Compound; Symmetry; Case; Theory; min. wavelength for anomalous dispersion (negative β2) in a waveguide [nm]
CuSi2N3; Cmc21; gap: G0W0; MPB, on r²SCAN+rVV10 with the gap of G0W0@r²SCAN; 604
Al6SiTe3O20; Cmmm; -; MPB, on r²SCAN with the gap of HSE06; 547
AlSi4C4N; Cmc21; -; MPB, on r²SCAN with the gap of HSE06; 502
monoclinic indium orthotantalate; -; -; MPB, on r²SCAN with the gap of HSE06; 576